DFT results

Calculations on a Ga–vacancy defect pair (Ga$_\text{Ge}$–Va$_\text{O}$) in tetragonal GeO$_2$ (charge 0, spin 1/2, about Cs symmetry, nucleus: O with 3 Ge at 1.85 to 1.94 Å, 3.32 Å from the atom with the most spin, mean of 2 alike) with DD-PBE0 on HSE06 geometries (remark: this charge is never the stable one) yield an isotropic ¹⁷O hyperfine constant A$_{iso}$ of -17.5 MHz, an anisotropic ¹⁷O hyperfine coupling constant b (A∥ = a + 2b) of -3.05 MHz, an e²qQ/h for ¹⁷O of 7.56 MHz and a spin-up minus spin-down electron count in the atom's Voronoi cell of 0.025 electrons.
Calculations on an ordered monolayer of the carboxylic acid C12H24O2 (R-COOH → RCOO* + ½ H2, R = undecyl) on (111) face of bare iridium (grafting density 3.93 molecules/nm², 1 per simulation cell) with rev-vdW-DF2 (remark: this kind of calculation missed its lab check) yield a monolayer thickness (top atom of the uncoated surface to top atom of the molecules, excluding H) of 12.7 Å.
With r2SCAN on HSE06 geometries, we obtain for a substitutional Cr impurity at the Sn site in cassiterite (SnO$_2$) (charge 0, spin 1, approx. D2h) a total spin population on the Cr atoms of 2.04 electrons, a total spin population on the O atoms of -0.07 electrons and a total spin population on the Sn atoms of 0.04 electrons.
Calculations on B2H6 adsorbed on bare monoclinic HfO2(001) (coverage 0.95 per nm², reacted: split into BH2 (on Hf and O) and BH4 (on Hf), 2 B-H bonds opened) with rev-vdW-DF2//r2SCAN+rVV10 (remark: not checked against measurements; the surface is metastable, as it has a lower form; other products may be lower) yield a reactive chemisorption energy, gas-phase reference (negative = exothermic) of -2.12 eV.
With HISS, we obtain for an O vacancy near the interface of amorphous La2O3 on amorphous SiO2 (2.4 Å into the amorphous La2O3 from interface 1, at a site bonded to 3 La) (remark: one site in one model; shallow levels aren't counted; a charge that is stable in HSE06 wasn't tried in r2SCAN; a lower structure may be missing; a broken-symmetry spin state) a q(E$_F$ = E$_{VBM}$), a-La$_2$O$_3$ of 2 e and a defect charge state with the Fermi level at the conduction band edge of amorphous La$_2$O$_3$ of -2 e.
Calculations on a shorted capacitor of tetragonal (P4mm) PbTiO3 (001) between Ru-ended RuAl(001) electrodes (16 cation planes thick, ending in TiO2 below and PbO above, CsCl-type RuAl strained to fit the film, abrupt single-domain model, at the bottom electrode) with RPBE on r2SCAN+rVV10 geometries (remark: the same calculation in r2SCAN+rVV10 missed its lab check; the electrode is strained by up to 8.0%; carriers spilled into the film in r2SCAN+rVV10, so barriers and fields reflect a pinned band edge, not the interface; includes any change in the interface's bonding) yield a switching-induced shift of the electron injection barrier (P away from minus toward the electrode) of 0.87 eV.
With RPBE, we obtain for a single V adatom on H/Ru(0001) (θ_H = 1 ML in fcc hollows) (remark: the same calculation in r2SCAN+rVV10 missed its lab check on barriers) a hopping barrier along the easiest diffusion direction of 0.711 eV.
Calculations on a surface Ti atom (bonded to H and 9 Ti; 0.1 Å below the adsorbate-free surface's top heavy atom) beside reacted hexafluoroacetylacetone (enol) (split into C5HF4O2 (on Ti), 2 × F (on Ti) and H (on Ti)) on clean (0001) surface of titanium (areal coverage of 0.84 per square nanometer) with RPBE ΔSCF on r2SCAN+rVV10 geometries (remark: its lab check passed, but had no case like this; other products may be lower) yield a Ti 2p3/2 core-level binding energy relative to E$_F$ (calibrated against one experimental peak) of 453.57 eV and a Ti 2p3/2 CLS relative to the substrate component of -0.17 eV.